1. ordered PbSnS0.5Se1.5 (Pmm2), +1.5% [010] uniaxial strain: BEEF-vdW (remark: without LO-TO splitting) top optical phonon 188 cm-1
2. YNiSiN (P4/nmm): PET-OMAD-S (machine-learned potential) (remark: without LO-TO splitting) top optical phonon 801 cm-1
3. Cu2MnSnTeSe3 (Cm): SevenNet-0 (machine-learned potential) (remark: without LO-TO splitting) top optical phonon 195 cm-1
4. ordered Zn0.25Mg0.75S0.75Se0.25 (R3m), ε_biax = +1.5% in the (11-20) plane, all other strains zero: HSE06 hybrid DFT theoretical smallest direct gap 3.145 eV
5. YZnP (P-6m2): GGA-PBEsol resistivity times mean free path, ρλ (in the basal plane) 70.97 10⁻¹⁶ Ω m², resistivity times mean free path, ρλ (along c) 56.21 10⁻¹⁶ Ω m², Poisson's ratio (Hill average) 0.257, longitudinal speed of sound in a polycrystal 5.487 km/s, transverse speed of sound in a polycrystal 3.139 km/s, elastic Debye temperature 397.8 K
6. ordered Hf0.5Zr0.5O2 (I-4m2), P = 7.5 GPa: r2SCAN meta-GGA volume 13.6 Å³/atom
7. NaAu2PSe4 (I222), P = 1.5 GPa: HISS theoretical band gap 2.05 eV
8. SbP5 (Cm): rev-vdW-DF2 shear modulus (Hill average) 24.16 GPa, Young's modulus (Hill average) 57.95 GPa, Poisson's ratio (Hill average) 0.199